v2-sregTM run on EuZnSbF (P4/nmm) finished: D(E) averaged from about 0.2 eV below to about 0.2 eV above EF = 2.134 states/eV per atom, spin polarization near the Fermi level = 98.86 %, largest local spin magnetic moment μ_spin = 6.554 Bohr magnetons
mBEEF run on Ru₂PtNiAl₄ (P4mm) finished: D(E) averaged from about 0.2 eV below to about 0.2 eV above EF = 0.349 states/eV per atom
r²SCAN run on Heusler Co₂FeGe finished: D(E) averaged from about 0.2 eV below to about 0.2 eV above EF = 0.154 states/eV per atom, Fermi velocity averaged over the Fermi surface = 9.837 10⁵ m/s, spin polarization near the Fermi level = 96.78 %, G_VRH = 102.2 GPa, isotropic Young's modulus in the Voigt–Reuss–Hill (VRH) scheme = 264.0 GPa, stiffness matrix element C11 = 299.4 GPa
HSE run on Al (Fm-3m), +2.25% shear strain between [001] and [110] finished: D(E) averaged from about 0.2 eV below to about 0.2 eV above EF = 0.345 states/eV per atom, Fermi velocity averaged over the Fermi surface = 15.98 10⁵ m/s
MS2 run on Nb₆Cr₂Sn (Imm2) finished: D(E) averaged from about 0.2 eV below to about 0.2 eV above EF = 0.989 states/eV per atom
DFT-LDA run on Ba₂SrAlO (P4/mmm), on the lattice of Ba2SrInO finished: D(E) averaged from about 0.2 eV below to about 0.2 eV above EF = 0.695 states/eV per atom, G_VRH = 24.30 GPa, isotropic Young's modulus in the Voigt–Reuss–Hill (VRH) scheme = 60.88 GPa, stiffness matrix element C11 = 72.22 GPa, stiffness matrix element C12 = 16.53 GPa, stiffness matrix element C13 = 30.16 GPa
HSE12s run on Ta4SnC2As (P-6m2) finished: D(E) averaged from about 0.2 eV below to about 0.2 eV above EF = 0.322 states/eV per atom
r²SCAN run on Nb₂Mo₅ (C2/m), -1.5% biaxial strain in the (001) plane finished: D(E) averaged from about 0.2 eV below to about 0.2 eV above EF = 0.495 states/eV per atom, elastic strain energy = 10.50 meV atom⁻¹, average in-plane stress (tensile positive) = -6.940 GPa
GGA-PBEsol run on Hf₅IrIn₄ (P4/mmm) finished: D(E) averaged from about 0.2 eV below to about 0.2 eV above EF = 0.682 states/eV per atom
vdW-DF-C09 run on Y₂C electride (R3̄m) finished: D(E) averaged from about 0.2 eV below to about 0.2 eV above EF = 0.926 states/eV per atom, Fermi velocity averaged over the Fermi surface = 2.255 10⁵ m/s
MVS run on D022 VAl3 (I4/mmm) finished: D(E) averaged from about 0.2 eV below to about 0.2 eV above EF = 0.232 states/eV per atom, Fermi velocity averaged over the Fermi surface = 2.239 10⁵ m/s
r²SCAN run on Mn₃As (Pm3̄n) finished: D(E) averaged from about 0.2 eV below to about 0.2 eV above EF = 0.835 states/eV per atom, spin polarization near the Fermi level = -46.85 %, largest local spin magnetic moment μ_spin = 3.642 Bohr magnetons
r2SCAN+SOC run on AgTeS₂ (Pmn2₁) (remark: doubtful: the average over energy may be far from the value at the Fermi level itself, and can even change the other way) finished: D(E) averaged from about 0.2 eV below to about 0.2 eV above EF = 0.186 states/eV per atom
DFT-LDA run on ScAgGa (P6̄m2) finished: D(E) averaged from about 0.2 eV below to about 0.2 eV above EF = 0.701 states/eV per atom, Fermi velocity averaged over the Fermi surface = 4.463 10⁵ m/s
DFT-LDA run on Ni₂AgSn₂ (P3m1) finished: D(E) averaged from about 0.2 eV below to about 0.2 eV above EF = 0.365 states/eV per atom
GGA-PBEsol run on YFeB (P4/nmm) finished: D(E) averaged from about 0.2 eV below to about 0.2 eV above EF = 1.024 states/eV per atom, spin polarization near the Fermi level = -18.33 %, G_VRH = 45.98 GPa, isotropic Young's modulus in the Voigt–Reuss–Hill (VRH) scheme = 113.3 GPa, stiffness matrix element C11 = 139.5 GPa, stiffness matrix element C12 = 30.14 GPa
r²SCAN run on PbCd₄Se₅ (I4/mmm) finished: D(E) averaged from about 0.2 eV below to about 0.2 eV above EF = 0.076 states/eV per atom
HSE run on Mn₃Ge (Pm3̄m), spins parallel finished: D(E) averaged from about 0.2 eV below to about 0.2 eV above EF = 0.338 states/eV per atom, spin polarization near the Fermi level = -44.19 %, largest local spin magnetic moment μ_spin = 3.256 Bohr magnetons [measured: Mn3Ge (hexagonal, P63/mmc): ordered moment = 2 μB (for Mn, neutron diffraction)]
TM run on Sc2IrAgAl4 (Amm2) finished: D(E) averaged from about 0.2 eV below to about 0.2 eV above EF = 0.434 states/eV per atom
r²SCAN run on Pt5NiPdSi2 (I-4m2) finished: D(E) averaged from about 0.2 eV below to about 0.2 eV above EF = 0.630 states/eV per atom
HSE run on BaCaTaNbO₆ (F4̄3m), +3% uniaxial strain along [001] finished: D(E) averaged from about 0.2 eV below to about 0.2 eV above EF = 0.226 states/eV per atom, elastic strain energy = 10.43 meV atom⁻¹, uniaxial stress σ (positive in tension) = 8.188 GPa
GGA-PBEsol run on Rh₅Al₃ (Cmmm), +2% biaxial strain in the (010) plane, other dimensions held finished: D(E) averaged from about 0.2 eV below to about 0.2 eV above EF = 0.694 states/eV per atom, elastic strain energy = 15.98 meV atom⁻¹, average in-plane stress (tensile positive) = 8.997 GPa
GGA-PBEsol run on CGeSi₃ (C2/m) finished: D(E) averaged from about 0.2 eV below to about 0.2 eV above EF = 0.107 states/eV per atom
GGA-PBEsol run on Co₈Ru (I4/mmm) (remark: doubtful: two programs disagree under PBEsol) finished: D(E) averaged from about 0.2 eV below to about 0.2 eV above EF = 1.485 states/eV per atom, spin polarization near the Fermi level = -29.09 %